We ran r2SCAN+rVV10 on the rutile phase of TiO2 ((110) film strained 25% of the way to the lattice of RuO2, space group Cmmm) (remark: not checked against measurements; its symmetry isn't settled) and found that its energy of the strained cell relative to the stress-free cell is 6.9 meV per formula unit, its ⟨σ∥⟩ (tension positive) is 1.9 GPa, its in-plane lattice-mismatch strain via basal parameter a (negative if compressive) is -0.64 % and its in-plane film strain due to the mismatch in c (positive if tensile) is 1.32 %.

When Ru(EtCp)2 adsorbed on Ru(0001), with a quarter layer of O in hcp hollows (2×2) (coverage 0.99 per nm², intact) is calculated with r2SCAN+rVV10, the d_min(C_ads-Ru_surf) is 2.34 Å, the d_min(H_ads-Ru_surf) is 1.96 Å, the largest change in C-H bond length on adsorption is 0.059 Å, the largest change in Ru-C bond length on adsorption is 0.031 Å and the largest C-C bond length change, adsorbed minus free molecule is 0.018 Å.

When gaseous Cr(CO)6 (name: hexacarbonylchromium) is calculated with binary-encounter-Bethe (BEB) theory on Hartree-Fock orbitals with an ωB97M-V threshold (remark: not checked against measurements; its ionization threshold is unsure; Hartree-Fock's electronic state may differ from DFT's), the ionization rate constant Kiz for Maxwellian electrons at Te = 2 eV is 5.3e-16 m³/s, the ionization rate constant Kiz for Maxwellian electrons at Te = 3 eV is 3.1e-15 m³/s, the ionization rate constant Kiz for Maxwellian electrons at Te = 5 eV is 1.8e-14 m³/s and the ionization rate constant Kiz for Maxwellian electrons at Te = 10 eV is 9.8e-14 m³/s.

We ran r2SCAN + Boltzmann transport on face-centred cubic aluminum (111) surface carrying one silicon adatom per surface cell (111 Å² surface cell) (remark: this method missed its lab check) and found that its surface diffuseness 1 − p (0 = fully specular) is 0.621, its surface-scattering contribution to the resistivity–thickness product per surface, thick-film limit is 5.88 μΩ cm nm, its diffuse-scattering cross-section of a single defect is 16.0 Å² and its defect contribution to resistivity times film thickness, relative to the clean surface and normalized to 1 defect/nm² is 1.51 μΩ cm nm.

We ran a collision-limit estimate on ωB97M-V//PBE0-D3(BJ) on the gas-phase reaction SiF3(NEtMe) → SiF3 + NEtMe (remark: not checked against measurements) and found that its upper bound on log10(k∞/s⁻¹) at 200 °C is -29.5, its upper bound on log10(k∞/s⁻¹) at 300 °C is -21.0 and its upper bound on log10(k∞/s⁻¹) at 400 °C is -15.0.

We ran ωB97X-D3(BJ) on the gas-phase oxidative addition IrCp(CO) + HCl → IrHCpCl(CO) and found that its d(Cl–H) of the broken bond in the product is 2.67 Å, its Mayer bond index for the cleaved Cl-H bond in the product is 0.00, its length of the newly formed Ir–Cl bond in the product is 2.34 Å, its Mayer bond order (MBO) of the newly formed Ir–Cl bond in the product is 0.79, its length of the newly formed Ir–H bond in the product is 1.57 Å and its Mayer bond order (MBO) of the newly formed Ir–H bond in the product is 0.86.

We ran HSE on Mn on Ti's site in anatase TiO2 [I41/amd] (remark: less sure for a partly filled d or f shell; the host's gap is unsure; this method missed its lab check) and found that its (0/+1) level relative to the valence band maximum is 0.73 eV, its (0/+1) level's depth below the conduction band minimum is 2.95 eV, its (−1/0) level relative to the valence band maximum is 2.28 eV and its (−1/0) level's depth below the conduction band minimum is 1.40 eV.

We ran HSE on N on O's site in amorphous In-Ga oxide (In:Ga = 2:1) (at an O site originally bonded to Ga at 1.81 Å, In at 2.14 Å, In at 2.28 Å) (remark: a learned potential made the glass; not checked against measurements, and a related check on crystals missed; one site in one model) and found that its (−1/+1) level relative to the valence band maximum is 1.99 eV.

We ran r2SCAN+rVV10 on a surface Al atom (bonded to 3 O, and to Cl of the adsorbate; 0.2 Å below the adsorbate-free surface's top heavy atom) beside intact adsorbed HfCl4 on bare a-Al2O3 surface (coverage 0.90 per nm²) (remark: one small patch, and a learned potential made the glass; at best metastable, as a reacted form is lower) and found that its length of the shortest aluminum–oxygen bond is 1.68 Å, its d_max(Al–O) is 1.78 Å and its Al(surface)-Cl(adsorbate) bond distance is 2.25 Å.

When Si on Hf's site next to a vacancy of O in monoclinic HfO2 [P21/c] (charge +2, on the O site with 3 Hf at 2.04 to 2.14 Å and the O site with 4 Hf at 2.14 to 2.25 Å, atom: Hf with 6 O at 2.02 to 2.21 Å, 2.2 Å from the defect) is calculated with HSE06 ΔSCF on r2SCAN geometries (remark: such values missed their lab check, which had only other elements; the frozen core may make Hf's shifts 10 to 20% too large), the Hf 4f core-level binding energy shift from the defect-free crystal is 0.77 eV.

We ran PBE0-D3(BJ)//ωB97X-D3(BJ) on the gas-phase dissociative ionization e⁻ + AuCl(PMe3) → AuCl + PMe3⁺ + 2 e⁻ (remark: not checked against measurements) and found that its 0 K thermochemical limit for the reaction is 10.76 eV.

We ran a collision-limit estimate on r2SCAN-D4//PBE0-D3(BJ) with Lindemann falloff on the gas-phase reaction AlHI2 → AlI2 + H (remark: not checked against measurements) and found that its log10 of the upper limit to the rate constant in s⁻¹ at 300 °C in 100 Pa of N2 is -16.0.